First-principles data

Crystal & System & Theory & Remark & C_Q(¹⁷O) [MHz] & Asymmetry ηQ of the quadrupole coupling tensor \\
\hline
amorphous InGaZnO₄ cooled from the melt at 270 K/ps & O atom (bonded to 2 In, 1 Ga and 1 Zn; 2.53 Å from the defect) at an O vacancy holding two H (charge 0; as two H on metals; the missing O was bonded to 2 In and 2 Ga; nearest metals Ga at 1.8 Å, In at 2.1 Å, Ga at 2.4 Å, In at 2.5 Å and In at 3.6 Å) & r2SCAN & such values missed their lab check; a learned potential made the glass & 4.18 & 0.55 \\